Calculated properties

- dehydrated amorphous SiO$_2$ with 1.4 free OH groups per nm² and strained, exposed Si atoms, reaction [C6H5N]H* + HfCl4 → [C6H5N]HfCl3* + HCl at a full inhibitor layer of aniline (bound by aniline → C6H6N* + H*; 1.4 per nm²), less one molecule per cell,, in-plane cell area 1.45 nm², pressure of the gas 10 Pa: transition-state theory on HSE06-D3(BJ)//r²SCAN+rVV10 (remark: not checked against measurements; an unconfirmed saddle; one patch of a glass that a learned potential made; the slab has a lower form; with estimated vibrations) log10 of the net turnover frequency in s⁻¹ at 150 °C, neglecting competing reactions -9.3, log10 of the net turnover frequency in s⁻¹ at 250 °C, neglecting competing reactions -5.1, log10 of the net turnover frequency in s⁻¹ at 350 °C, neglecting competing reactions -3.9
- rutile TiO$_2$ supercell (8 formula units) with 1 La and 1 Sb substituting for Ti atoms, lowest-energy configuration found, relaxed to zero stress, space group C2, parent rutile axes with a ≤ b: LDA (remark: not checked against measurements; the rutile cell is partly reconstructed; functionals give different forms of the rutile cell) cell length a 4.665 Å, lattice parameter b 4.665 Å, c lattice parameter 3.117 Å, cell volume divided by the number of formula units 33.86 Å^3, maximum deviation of the cell angles from 90° 2.9 deg
- isolated neutral Re–Au atom pair, for the lowest-energy unrestricted determinant found: scalar-relativistic r²SCAN mean-square total spin ⟨S²⟩ at a distance of 1 Å 6.01, mean-square total spin ⟨S²⟩ at a distance of 1.1 Å 6.01, mean-square total spin ⟨S²⟩ at a distance of 1.2 Å 2.01, mean-square total spin ⟨S²⟩ at a distance of 1.3 Å 2.01, mean-square total spin ⟨S²⟩ at a distance of 1.4 Å 2.02, mean-square total spin ⟨S²⟩ at a distance of 1.5 Å 2.01
- a single Cu adatom at a close-packed step, with Mg in every second site of its edge, of Cu(100): transition-state theory on r²SCAN+rVV10 (remark: this method missed its lab check on barriers; the search for paths was incomplete; the adatom is metastable, as it's lower once it enters or rearranges the surface; the added element's arrangement is assumed) single-path rate of adatom descent at the step via the hopping mechanism at 25 °C 4.2 s⁻¹, single-path rate of adatom descent at the step via the hopping mechanism at 100 °C 1400 s⁻¹, single-path rate of adatom descent at the step via the hopping mechanism at 250 °C 1e+06 s⁻¹, single-path rate of adatom descent at the step via the hopping mechanism at 400 °C 4e+07 s⁻¹
- amorphous In-Ga-O with In:Ga = 3:1, O atom (bonded to 2 In and 1 Ga; to 3 In and 1 Ga without the defect; 1.90 Å from the defect) at an O vacancy (charge +2; the missing O was bonded to 2 In and 1 Ga; nearest metals In at 2.5 Å, In at 2.6 Å, Ga at 2.9 Å, Ga at 3.1 Å and In at 3.5 Å): HSE06 on r²SCAN geometries (remark: such values missed their lab check; a learned potential made the glass) ¹⁷O quadrupolar coupling constant C_Q 4.18 MHz
- amorphous In-Zn-O with In:Zn = 1:1, In atom (bonded to 6 O at 2.06 to 2.23 Å), pristine structure from quench run 1: r²SCAN with semicore states (remark: such values missed their lab check, which had only other elements; a learned potential made the glass) C_Q (e²qQ/h) of ¹¹⁵In 151 MHz
- ZrO$_2$ with the monoclinic P21/c structure, Al acceptors on 6.25% of the cation sublattice, O-site vacancies (1.56%) providing charge compensation, Zr$_{30}$Al$_2$O$_{63}$ SQS supercell, one configuration, matched to the polar phase's (001) plane at -1% biaxial strain, own lowest-energy orientation: LDA (remark: not checked against measurements) shortest cell edge in the pseudocubic setting 4.950 Å, second-longest pseudocubic lattice parameter 5.138 Å, longest pseudocubic axis 5.272 Å
- H-terminated Si$_{0.75}$Ge$_{0.25}$(001)-(2×1), reaction H* + H* → H2(g) (recombinative desorption) at the two atoms of one dimer (Si-H and Si-H), in-plane supercell area 2.41 nm²: transition-state theory on ωB97M-V//r²SCAN+rVV10 (remark: r2SCAN+rVV10 missed its lab check on barriers; one random arrangement of the alloy) log10[k(400 °C)/s⁻¹] -7.9, log10[k(600 °C)/s⁻¹] -3.0, log10[k(800 °C)/s⁻¹] 0.1, log10[k(1000 °C)/s⁻¹] 2.2
- interstitial F in the subsurface of Si-terminated tetragonal MoSi$_2$(112), F areal density 1.2 nm⁻², energetically preferred site between 2.15 and 4.3 Å deep: rev-vdW-DF2 maximal displacement magnitude among host atoms 0.94 Å, host strain energy E$_{strain}$ 2.20 eV
- bare Ru(0001), reaction WCl5 → WCl4* + Cl* (dissociative adsorption), 1.01 nm² cell: r²SCAN+rVV10 (remark: not checked against measurements) ΔE$_{ads}$ before reaction (negative if bound) -5.34 eV, reaction energy relative to the separated reactants, product at the best site found -5.91 eV
- a single Ir adatom on bare α-Al2O3(0001): PBEsol (remark: the same calculation in r2SCAN+rVV10 missed its lab check on metal adatoms) adatom adsorption energy E$_{ads}$ (gas-phase atom as zero, negative if bound) -2.521 eV
- MoF adsorbed on Mo(110) precovered with 8.0 N per nm², 1.12 nm² cell: rev-vdW-DF2 minimum Mo(ads)-Mo(surf) bond distance 2.68 Å, length of the Mo–F bond in the adsorbed state 1.88 Å
- bare (110) face of tungsten, reaction [C5H4N]* + Hf(MeCp)2Me(OMe) → Me* + [C5H4N]Hf(MeCp)2(OMe)* (Hf(MeCp)2Me(OMe) = methoxo(methyl)bis(methylcyclopentadienyl)hafnium) at a full inhibitor layer of pyridine (bound by pyridine → C5H4N* + ½ H2; 4.7 per nm²), less one molecule per cell,, in-plane cell area 1.48 nm²: rev-vdW-DF2//r²SCAN+rVV10 (remark: not checked against measurements) ΔE, separated reactants → adsorbed products -0.13 eV
- layered hexagonal AlN (layers constrained to be planar) with 16.7% of the cations replaced by Sc atoms that fill adjacent basal planes one after another, Al$_{40}$Sc$_8$N$_{48}$ periodic cell, no epitaxial constraint, relaxed lattice: r²SCAN+rVV10 (remark: not checked against measurements) energy difference from the wurtzite phase, E − E$_{wurtzite}$ 144.5 meV per formula unit
- amorphous indium gallium zinc oxide with an atomic ratio of In:Ga:Zn = 1:2:1, Zn atom (bonded to 4 O at 1.91 to 1.99 Å), pristine structure from quench run 4: r2SCAN (remark: such values missed their lab check; a learned potential made the glass) ⁶⁷Zn NQCC (C_Q) 17.5 MHz, η (EFG) 0.57
- InMe3 adsorbed on Si(111), with one H on each top Si atom, coverage 0.87 per nm², intact: r²SCAN+rVV10 Bader charge on the adsorbate (net, positive for electron loss) -0.03 e, adsorption-induced vacuum level shift 0.18 eV